Simulation summary

According to DFT-r2SCAN, a (110)-oriented film of TaNbTc2 intermetallic (around 9 Å in thickness) has a near-Fermi-level density of states (DOS, window half-width ≈ 0.2 eV) of 0.716 states/eV per atom.
At the DFT-PBE level, the (10-10) surface of CdAl (R-3m) (6.0 Å film) (remark: doubtful) shows a near-Fermi-level density of states (DOS, window half-width ≈ 0.2 eV) of 0.492 states/eV per atom.
According to DFT-PBEsol, a (10-10)-oriented trigonal Ti4Al2CN surface (P-3m1, No. 164) (5.3 Å thick layer) has a near-Fermi-level density of states (DOS, window half-width ≈ 0.2 eV) of 0.812 states/eV per atom.
According to DFT-PBEsol, a (101)-oriented film of nickel thallium sulfide (Ni2TlS2) (t ≈ 7 Å, outermost S atoms replaced with Se) has a near-Fermi-level density of states (DOS, window half-width ≈ 0.2 eV) of 0.978 states/eV per atom.
According to WC, a (111)-oriented film of MnNi3 intermetallic (around 8 Å in thickness) has a near-Fermi-level density of states (DOS, window half-width ≈ 0.2 eV) of 1.133 states/eV per atom, a spin polarization P close to the Fermi level of -16.92 % and a largest on-site spin moment of 3.685 μ_B.
According to DFT (LDA), a (10-10)-oriented trigonal Hf2CN surface (P-3m1, No. 164) (8.2 Å thick layer) has a near-Fermi-level density of states (DOS, window half-width ≈ 0.2 eV) of 0.601 states/eV per atom.
According to DFT-PBEsol, the (1 1 0) face of orthorhombic Fe2CoNi intermetallic (Pmmm, No. 47) (6.1 Å thick layer) has a near-Fermi-level density of states (DOS, window half-width ≈ 0.2 eV) of 1.119 states/eV per atom, a spin polarization P close to the Fermi level of -63.88 % and a largest on-site spin moment of 2.703 μ_B.
At the DFT-r2SCAN level, the (010) surface of costibite CoSbS (Pmn21) (9.6 Å film) (remark: doubtful) shows a near-Fermi-level density of states (DOS, window half-width ≈ 0.2 eV) of 0.243 states/eV per atom.
At the DFT-PBE level, the (10-10) surface of hcp Tc (P63/mmc) (9.4 Å film) shows a near-Fermi-level density of states (DOS, window half-width ≈ 0.2 eV) of 1.080 states/eV per atom.
At the rev-vdW-DF2 level, a (001)-oriented film of tantalum niobium germanide (Ta2NbGe6) (~14 Å thick ({0001} of the parent hexagonal lattice)) shows a near-Fermi-level density of states (DOS, window half-width ≈ 0.2 eV) of 0.643 states/eV per atom.
According to LDA+U, DyMn2Si2 (I4/mmm) has a near-Fermi-level density of states (DOS, window half-width ≈ 0.2 eV) of 1.422 states/eV per atom, a spin polarization P close to the Fermi level of -55.30 % and a largest on-site spin moment of 4.453 μ_B.
At the DFT-PBE level, the (100) surface of TiNbO4 (Cmmm) (10.0 Å film) (remark: doubtful: the average over energy may be far from the value at the Fermi level itself, and can even change the other way) shows a near-Fermi-level density of states (DOS, window half-width ≈ 0.2 eV) of 0.456 states/eV per atom.
At the DFT-PBE level, a (110) film of Al2Cu (about 8 Å thick, with Sn for the outermost Al) (remark: doubtful) shows a near-Fermi-level density of states (DOS, window half-width ≈ 0.2 eV) of 0.315 states/eV per atom.
According to DFT (LDA), the (001) surface of MnP-type NiSi (Pnma) (14.1 Å film) has a near-Fermi-level density of states (DOS, window half-width ≈ 0.2 eV) of 0.425 states/eV per atom.
At the DFT-PBEsol level, a (10-10)-oriented trigonal Hf2ZrCN2 surface (P-3m1, No. 164) (5.6 Å thick layer) shows a near-Fermi-level density of states (DOS, window half-width ≈ 0.2 eV) of 0.503 states/eV per atom.
At the DFT-PBE level, a (010)-oriented film of calcium silver silicide (Ca2AgSi) (film thickness ~8 Å, plane indexed on the ordered lattice, Hg replacing the outermost Ag atoms) shows a near-Fermi-level density of states (DOS, window half-width ≈ 0.2 eV) of 0.627 states/eV per atom.